DFT results

Q: What does SCAN give for the (10-10) surface of Fe2P-type Pt2Ge [P-62m] (17.6 Å film)?
A: The work function φ is 5.2 eV.

Q: What does DFT-PBE give for a thin film exposing the (100) face of MnP (~8 Å thick, outermost P replaced by As)?
A: The work function φ is 4.8 eV.

Q: What does DFT-PBE give for the (001) facet of C49-TiSi₂ (d_slab = 3.6 Å)?
A: The work function φ is 4.3 eV.
In the lab, TiSi2 (Fddd) shows a work function of 3.95 eV.

Q: What does PW91 give for the (112̄0) facet of hexagonal VSe [P6₃/mmc, #194] (d_slab = 7.3 Å) (remark: not the ground state)?
A: The work function φ is 4.4 eV.

Q: What does vdW-DF2 give for a sheet of LaGaTe3 [P3m1] (1 layer) (remark: doubtful)?
A: The work function φ is 4.9 eV.

Q: What does DFT (LDA) give for a 2D form of monoclinic TiSnS₂Se₂ [Cm, #8] (1 layer thick) (remark: doubtful)?
A: The work function φ is 6.0 eV.

Q: What does DFT-r2SCAN give for a thin film exposing the (001) face of Sn (~9 Å thick, outermost Sn replaced by Bi) (remark: doubtful)?
A: The work function φ is 3.8 eV.

Q: What does rev-vdW-DF2 give for the (010) facet of orthorhombic Nb₂AsP [Imm2, #44] (d_slab = 5.1 Å)?
A: The work function φ is 4.6 eV.